DFT results

According to r2SCAN+rVV10, the reaction GeH4(g) → GeH3* + H* (dissociative adsorption; GeH3 goes to the Ga atom and H to the P atom) at two bonded surface atoms (bare Ga and bare P) on clean GaP(110) surface (1.25 nm² cell) (remark: not checked against measurements) has an adsorption energy prior to reaction (negative values indicate binding) of -0.41 eV, an energy of reaction from isolated reactants to product of -0.18 eV and a reaction energy from separated reactants to product at the most stable site found of -0.95 eV.
At the harmonic transition-state theory on RPBE//rev-vdW-DF2 level, the reaction Rh(CH2CHCHCH2)(Cp)* → Rh(Cp)* + CH2CHCHCH2* on Rh(211) precovered with 7.9 O per nm² (1.78 nm² cell) (remark: the surface itself rearranges; the layer rearranges into a higher form than its reference, and a lower one may exist; only an estimate, as no saddle converged; may be too fast, as any rise to the separated fragments isn't counted) shows a log10 of the reactive sticking coefficient at 300 °C, neglecting site blocking by the layer of -14.6.
According to optB88-vdW//rev-vdW-DF2, Cl stripping from SiClOC(CH₃)(CHC(CH₃)(O))* to SiOC(CH₃)(CHC(CH₃)(O))* + Cl* on ScSi(010) with Sc/Si termination (axes c < a < b) (remark: the same calculation in rev-vdW-DF2 missed its lab check) has an activation barrier relative to the adsorbed reactant of 0.02 eV.
According to LAK on r2SCAN geometries, an O atom (bonded to 1 In and 2 Ga; 3.61 Å from the defect) at an O vacancy holding one H (charge +1; as H on metal; the missing O was bonded to 1 In and 2 Ga; nearest metals Ga at 2.0 Å, In at 2.1 Å, Ga at 2.2 Å, Ga at 3.1 Å and In at 3.6 Å) in amorphous indium gallium zinc oxide with an atomic ratio of In:Ga:Zn = 1:4:1 (remark: such values missed their lab check; a learned potential made the glass) has a ¹⁷O quadrupolar coupling constant C_Q of 4.25 MHz.